Calculated properties

Within DFT-LDA, Ta<sub>2</sub>NbC<sub>3</sub> (P-3m1) (remark: doubtful: it includes the strain energy of another functional's geometry) is found to have a formation energy of -0.65 eV per atom. Within DFT-LDA, YSc<sub>3</sub>Al<sub>4</sub>N<sub>8</sub> (Cm) (remark: doubtful: it includes the strain energy of another functional's geometry) is found to have a formation energy of -1.76 eV per atom. In3Ga3SeTe5 (Cm) was studied in mBEEF (remark: doubtful: it includes the strain energy of another functional's geometry), where its formation energy equals -0.42 eV per atom. Within HSE, YNb<sub>2</sub>Ru<sub>3</sub> (P4/mmm) (remark: doubtful: it includes the strain energy of another functional's geometry) is found to have a formation energy of -0.46 eV per atom. Within vdW-DF-cx, a 2D slab of GaSnTe (R-3m) (1 layer thick) (remark: doubtful: it includes the strain energy of another functional's geometry) is found to have a formation energy of -0.08 eV per atom. Within HSE, Al<sub>10</sub>As<sub>8</sub>BiP (P-4) is found to have a formation energy of -0.57 eV per atom. Sc3CrS6 (R-3) was studied in MACE-MPA-0 (machine-learned potential), where its formation energy equals -1.56 eV per atom. Within PET-OMat-S+D3(BJ) (machine-learned potential), ordered AlP<sub>0.4</sub>Sb<sub>0.6</sub> (R3m) is found to have a formation energy of -0.19 eV per atom. Sc<sub>4</sub>IrCu<sub>2</sub>Al (R-3m) was studied in r²SCAN, where its formation energy equals -0.59 eV per atom. Within HSE, Li2In4Bi2Se3S (C2) is found to have a formation energy of -0.63 eV per atom. Within HSE, Pd<sub>3</sub>Pt<sub>2</sub>Ag<sub>3</sub> (Amm2) (remark: doubtful: it includes the strain energy of another functional's geometry) is found to have a formation energy of -0.08 eV per atom. Within GGA-PBEsol, Sc<sub>2</sub>LiAgSe<sub>4</sub> (Ima2) is found to have a formation energy of -1.31 eV per atom.